Computed values

formula & symmetry & method & remark & mixing energy relative to YPtSb and LuPtSb in the F-43m structure [meV per atom] \\
\hline
YLu3Pt4Sb4 & P-43m & optB88-vdW & doubtful: it includes the strain energy of another functional's geometry & 1.517 \\